dielectric-dependent range-separated hybrid r²SCAN predicts that W_Mo with adjacent adsorbed H in monolayer 2H-MoS₂ without substrate has a charge state with the lowest formation energy at midgap EF of 1 e, a maximum stable charge state of 1 e and a most negative stable charge state of -1 e.

transition-state theory on optB88-vdW//r²SCAN+rVV10 gives the reaction C4H10O3P* → C4H9* + HO3P* at a full inhibitor layer of butylphosphonic acid (bound by BuPO3H2 → PC4H10O3* + H*; 3.8 per nm²) on bare TiSi₂ (C54) (001) (1.57 nm² surface unit cell) (remark: r2SCAN+rVV10 missed its lab check on layers' densities and losses; the slab has a lower form; with estimated vibrations) a 250 °C rate constant in the forward direction, as log10(k/s⁻¹) of -14.2.

binary-encounter-Bethe (BEB) theory on Hartree-Fock orbitals with an ωB97M-V threshold gives gaseous SiMe2Cl (name: chlorodimethylsilicon) (remark: not checked against measurements) a maximum of the total ionization cross section σ_ion(E) for electron collisions of 12.2 Å² and an electron energy at the ionization cross section maximum of 68 eV.

transition-state theory on optB88-vdW//r²SCAN+rVV10 predicts that the reaction [C2H3O2]* + Ru(chd)(CO)3 → [C2H3O2]Ru(chd)(CO)2* + CO (Ru(chd)(CO)3 = tricarbonyl(1,3-cyclohexadiene)ruthenium) at a full inhibitor layer of acetic acid (bound by AcOH → C2H3O2* + ½ H2; 7.6 per nm²) on Ru (0001), bare (A = 1.57 nm², P = 10 Pa) (remark: not checked against measurements; an unconfirmed saddle; with estimated vibrations) has an Arrhenius activation energy at 250 °C, relative to the adsorbed state of 2.20 eV, a log10 of the rate constant from the adsorbed state in s⁻¹ at 250 °C of -10.9, a log10 of the rate constant of the reverse reaction in s⁻¹ at 250 °C of 7.0 and a log10 of the reaction probability per impingement at T = 250 °C of -24.4.

ωB97X-D3(BJ) predicts that the gas-phase formation of W(NH₂NH)Cl₅ and HCl from WCl₆ and N₂H₄ by protonolysis has a new W–N bond length in the first product of 2.00 Å, a MBO of the newly formed W–N bond in product 1 of 1.57, a Hirshfeld partial charge on the W atom of the first product of 0.54 e, a distance between the newly bonded H and Cl atoms in the second product of 1.28 Å and a MBO(H–Cl) for the new bond in the second product of 0.99.

r²SCAN+rVV10 gives a neutral C atom on N's site in clean (10-10) surface of GaN strained in-plane by −3.0% (surface cell area 1.24 nm²) an average C–host bond length in the topmost atomic layer of 1.91 Å, a ⟨d(C–host)⟩ for C in atomic layer 2 of 1.91 Å, a ⟨d(C–host)⟩ for C in atomic layer 3 of 1.96 Å, a mean length of the C atom's bonds to the host (in the fourth atomic layer) of 1.92 Å and a mean bond length ⟨d(C–host)⟩ for C at a site in the 6th atomic layer of 1.94 Å.

HSE06 gives the point defect V(Sn) in tetragonal rutile tin dioxide (charge -2, spin 1, about Ci symmetry, nucleus: Sn with 6 O at 2.04 to 2.07 Å, 3.96 Å from the atom with the most spin, mean of 2 alike) (remark: this charge is never the stable one) a Voronoi atomic spin population ρ of 0.000 electrons.

HSE06 ΔSCF on r²SCAN geometries gives N on Ge's site next to Sn on Ge's site in diamond-cubic Ge (Fd-3m) (at the measured lattice, charge -1, atom: Ge with 1 N at 1.91 Å and 3 Ge at 2.44 to 2.55 Å, 1.9 Å from the defect) (remark: such values missed their lab check; one k-point can split like atoms by about 0.3 eV) a change in germanium 2p binding energy from its perfect-crystal value of 0.19 eV.

RPBE//r²SCAN+rVV10 predicts that the etch step *RhF + *F → RhF2(g) (the Rh is an adatom, and takes F from the terrace) on Rh(111) with its terrace covered by 1.0 F per nm² (surface unit cell of 0.99 nm²) (remark: not checked against measurements; its electronic state is in doubt; r2SCAN+rVV10's magnetism here may be an artefact) has a ΔE_rxn (to adsorbed products) of -0.14 eV.

ωB97M-V with measured sublimation enthalpies gives the reaction 5/2 AlH3(N(CH3)3)(g) + 1/3 [MoF5]3(g) → Mo(s) + 5/2 AlHF2(g) + 5/2 N(CH3)3(g) + 5/2 H2(g) (remark: this method missed its lab check) an enthalpy of reaction at 298 K of -5.16 eV.

r²SCAN with HSE06 band edges gives the point defect Tiᵢ in α-alumina (R-3c) (remark: a lower state may be missing; a further charge may be stable) a lowest stable charge state of 0.00 e.

CCSD(T)//ωB97X-D3(BJ) gives the gas-phase dissociation NEtMe2 → NMe2 + C2H5 (parent molecule: ethyldimethylamine) (remark: not checked against measurements) an energy required to break the bond at T = 0 K of 3.31 eV.

r²SCAN gives Ni on Ga's site in beta-Ga2O3 (C2/m) (in its lowest form at each charge) (remark: the supercell may bias an open shell's anisotropy; not checked against measurements) a ∂E^f/∂ε_biax, (001) plane, tensile ε > 0, q = -1, EF = VBM of -41 meV/% and a first derivative of the defect formation energy with respect to tensile strain, [100] uniaxial stress, q = -1, Fermi level pinned at the top of the valence band of -12 meV/%.

r²SCAN predicts that wurtzite AlN with Ca on 16.7% of the cation sites and Si on 16.7% of the cation sites ((0001) film at -2% biaxial strain, one quasi-random Al32Ca8Si8N48 cell) (remark: not checked against measurements) has a low-frequency dielectric constant for E ⊥ c, clamped cell of 8.76 and a clamped static relative permittivity along the c axis of 11.78.

ωB97M-V//ωB97X-D3(BJ) gives gaseous RuMeF2 (name: difluoro(methyl)ruthenium) a Ru 4d character of the orbital vacated on vertical ionization of 94 % and a root-mean-square radius of the orbital emptied on vertical ionisation of 1.1 Å.

ωB97M-V/C-PCM//B3LYP-D4 gives Si–N bond cleavage in the silicon oxynitride cluster model Si(OSiH₃)₃-NHSiH₃ by F⁻ in aqueous solution (explicit solvation by 3 further H2O, 1 mol dm⁻³ etchant, by an associative mechanism) (remark: this method missed its lab check) a relative free energy ΔG of the adduct INT3 at 25 °C with the separated reactants as reference of 23.2 kJ mol⁻¹, a ΔG(TS4) vs. separated reactants (Si–N cleavage, 25 °C) of 29.9 kJ mol⁻¹ and a Gibbs free energy of the product complex relative to the separated reactants at 25 °C of -2.2 kJ mol⁻¹.

r²SCAN on rescaled PBEsol geometries predicts that cobalt (Co) (P6₃/mmc) has a Fermi-level density of states D(EF) of the bulk crystal of 0.786 states/(eV atom).

ωB97M-V//r²SCAN+rVV10 predicts that the reaction EtI → I* + C2H5* (EtI = iodoethane) on a-HfO₂ slab with 6.7 surface OH per nm² (1.19 nm² surface unit cell) (remark: r2SCAN+rVV10 missed its lab check on barriers; one patch of a glass that a learned potential made) has a transition-state energy relative to the adsorbed state of 1.32 eV and a TS energy relative to separated reactants of 0.40 eV.

r²SCAN+rVV10//rev-vdW-DF2 predicts that CH₃C(CH₂)NCCH₃(ads) → CH₃CNC(CH₂)CH₂(ads) + H(ads) on Al-terminated θ-phase CuAl₂(001) (remark: the same calculation in rev-vdW-DF2 missed its lab check) has an energy barrier for the surface reaction from the adsorbed initial state of 1.40 eV.

r²SCAN gives a Zn atom (neighbours O at 1.87, 1.99 and 2.04 Å; nearest metal In at 2.66 Å; 3.06 Å from the defect) at an O vacancy holding one H (charge 0; as H on metal; the missing O was bonded to 3 Zn; nearest metals Zn at 1.6 Å, Zn at 1.7 Å, Zn at 2.8 Å, Zn at 3.1 Å and In at 3.2 Å) in amorphous InZnO_x (In/Zn = 1/2) (remark: a learned potential made the glass; this form is never the stable one in HSE06) a s contribution to the local spin moment in the PAW sphere of 0.069 electrons, a p-orbital spin population in the atom's PAW sphere of 0.068 electrons and a net spin of d character in the atom's projector augmented-wave sphere of 0.004 electrons.

harmonic transition-state theory on rev-vdW-DF2 gives the reaction SiBr3Cl* → SiBr3* + Cl* on Si-terminated tetragonal MoSi2(112) (remark: this method missed its lab check on barriers) a log10(kf/s⁻¹) at 200 °C of 7.3, a log10(kf/s⁻¹) at 300 °C of 8.4, a log10(kf/s⁻¹) at 400 °C of 9.2, a common logarithm of the rate constant of the back reaction in s⁻¹ per site, at 300 °C and unit coverages of -5.2 and a common logarithm of the reaction probability per molecule striking the surface from the gas at 300 °C of -4.3.

r²SCAN+rVV10//rev-vdW-DF2 gives the reaction SiF3N(CH3)2* → SiF2N(CH3)2* + F* on Si-terminated TaSi2(10-12) (remark: the same calculation in rev-vdW-DF2 missed its lab check; DFT didn't follow the whole path) an energy barrier for the surface reaction from the adsorbed initial state of 0.55 eV and a transition-state energy relative to the gas-phase reactant of -0.10 eV.

LAK with a full core hole on r²SCAN geometries predicts that an O atom (neighbours In at 2.12 Å (which has 5 O), In at 2.17 Å (6 O), In at 2.17 Å (5 O)) in amorphous InGaO_x (In/Ga = 3/1) (quenched, defect-free, sample ID 3, 1 eV broadening applied, energy calibrant: measured ZnO peak) (remark: not checked against measurements; a learned potential made the glass) has an absolute height of the 1st of 3 peaks in the oxygen K-edge absorption spectrum of 1.29 Mb, an O K-edge XANES peak height (absolute cross section, 2nd of 3 peaks) of 0.65 Mb and an O K-edge absorption cross section at the 3rd of 3 peaks of 0.59 Mb.

r²SCAN+rVV10 on rescaled r²SCAN geometries gives the point defect Fᵢ in iridium (Ir) (Fm-3m) (most favorable site, F 4-fold coordinated to Ir, μ_F referenced to HF consumed and H₂ formed) (remark: not checked against measurements) a dissolution energy neglecting zero-point vibrations of 6.90 eV and a solution energy including r2SCAN zero-point energy of 6.88 eV.

HSE06 on r²SCAN geometries gives an In atom (bonded to 5 O; 2.50 Å from the defect) at an O vacancy holding one H (charge +1; as H on metal; the missing O was bonded to 3 In and 1 Ga; nearest metals Ga at 1.8 Å, In at 2.4 Å, In at 2.5 Å, In at 2.5 Å and Ga at 3.6 Å) in amorphous In-Ga-Zn-O (In:Ga:Zn = 2:1:2) (remark: such values missed their lab check, which had only other elements; a learned potential made the glass) a C_Q (e²qQ/h) of ¹¹⁵In of -275 MHz.

harmonic transition-state theory on RPBE//rev-vdW-DF2 gives CH₃CH₂CH₂* dissociation to CH₃CHCH₂* and H* on NiSi(010) with mixed Ni/Si termination (indexed with b < a < c) a log10(kf/s⁻¹) at 200 °C of 0.9, a log10(kf/s⁻¹) at 300 °C of 3.1, a log10(kf/s⁻¹) at 400 °C of 4.7 and a common logarithm of the rate constant of the back reaction in s⁻¹ per site, at 300 °C and unit coverages of 0.5.

r²SCAN-D4//ωB97X-D3(BJ) gives the gas-phase dissociative ionization e⁻ + RuO → Ru + O⁺ + 2 e⁻ (remark: not checked against measurements; an atom's spin-orbit lowering may be too small) a thermochemical threshold Eth(0 K) of 18.93 eV.

r²SCAN predicts that an In atom (bonded to 5 O and 1 H; to 5 O without the defect; 1.87 Å from the defect) at interstitial H (charge -1; as H on metal; nearest metals Zn at 1.8 Å, In at 1.9 Å, Zn at 3.0 Å, Zn at 3.1 Å and In at 3.2 Å) in amorphous In-Ga-Zn-O (In:Ga:Zn = 4:2:3) (remark: not checked against measurements; a learned potential made the glass; usually not the lowest form at this charge; without the cell's charged background, about 0.2 eV higher per unit of positive charge; with the core hole its sign may differ) has an initial-state contribution to the In 1s binding energy shift from the average over In atoms in the defect-free film of -0.11 eV and an initial-state contribution to the In 1s binding energy shift, referenced to the same atom with no defect present of -0.51 eV.

HSE06 ΔSCF gives a Ga atom (bonded to 3 O at 1.84 to 1.94 Å and 1 N at 1.86 Å; bonded to the added N; 0.2 Å into the amorphous HfO2 from the interface) at an O vacancy with 2 N in place of 2 O beside it (charge +2; 0.8 Å into the amorphous InGaZn4O7 from the interface) in a stack of non-crystalline HfO₂ layer over a non-crystalline InGaZn₄O₇ underlayer (remark: atoms' shifts narrowly missed their lab check; one small model of the interface; includes a wider rearrangement of the stack; atoms move off their sites; includes this model's interface dipole) a Ga 2p BE shift (reference: mean peak position inside the amorphous InGaZn₄O₇, defect absent) of -0.14 eV.

HSE06 (relaxed in HSE06) + transition-state theory with r²SCAN prefactors predicts that O-vacancy defect in a-In-Ga-Zn-O of metal composition In:Ga:Zn = 2:1:3 (atomic) (model 1 (162 atoms/cell)) (remark: a learned potential made the glass; not checked against measurements; corrected for the glass's own relaxation) has a common logarithm of the defect's diffusion coefficient in cm² s⁻¹, charge state +2, 100 °C of -25.7, a common logarithm of the defect's diffusion coefficient in cm² s⁻¹, charge state +2, 200 °C of -20.6, a common logarithm of the defect's diffusion coefficient in cm² s⁻¹, charge state +2, 300 °C of -17.3 and a common logarithm of the defect's diffusion coefficient in cm² s⁻¹, charge state +2, 400 °C of -15.0.

r²SCAN + Boltzmann transport (3- and 4-phonon scattering) predicts that cadmium telluride (CdTe) (remark: well above measurements, though those samples conduct poorly) has a lattice thermal conductivity at 300 K without isotope scattering of 6.24 W/m-K.

scalar-relativistic MP2 gives an isolated pair of neutral Ti and Ge atoms (lowest electronic state found, spin-unrestricted) (remark: unlike r2SCAN's) a difference between the numbers of majority- and minority-spin electrons at 1.1 Å of 0.00, a difference between the numbers of majority- and minority-spin electrons at 1.2 Å of 0.00 and a difference between the numbers of majority- and minority-spin electrons at 2 Å of 0.00.